Calculated properties

1. Mn$_{4}$ZnO$_{5}$ [I$\bar{4}$], gap: HSE06, wavelength: 589, thickness: 500: r2SCAN+U with independent particles and HSE06's gap ion-clamped dielectric constant within the independent-particle approximation (IPA) 4.05
2. MnNaF$_{3}$ [Fddd], gap: HSE06, wavelength: 589, thickness: 500: r2SCAN+U with independent particles and HSE06's gap ion-clamped dielectric constant within the independent-particle approximation (IPA) 1.92
3. ThNF [R$\bar{3}$m], gap: G0W0, wavelength: 589, thickness: 500: r2SCAN with independent particles and G0W0's gap ion-clamped dielectric constant within the independent-particle approximation (IPA) 4.73
4. CrWCl6 [P2/m], gap: own, wavelength: 589, thickness: 500: r2SCAN+U with independent particles and r2SCAN+U's gap ion-clamped dielectric constant within the independent-particle approximation (IPA) 3.13
5. CdTiO3 [R3c], gap: HSE06, wavelength: 589, thickness: 500: r2SCAN with independent particles and HSE06's gap ion-clamped dielectric constant within the independent-particle approximation (IPA) 5.18
6. NbOCl$_{2}$ [P2$_{1}$/c], gap: HSE06, wavelength: 589, thickness: 500: r2SCAN+rVV10 with independent particles and HSE06's gap ion-clamped dielectric constant within the independent-particle approximation (IPA) 5.21
7. Cs2BaBr4 [I-42d], gap: HSE06, wavelength: 589, thickness: 500: r2SCAN+rVV10 with independent particles and HSE06's gap ion-clamped dielectric constant within the independent-particle approximation (IPA) 3.13
8. CuLaOS [P4/nmm], gap: HSE06, wavelength: 589, thickness: 500: r2SCAN with independent particles and HSE06's gap ion-clamped dielectric constant within the independent-particle approximation (IPA) 6.09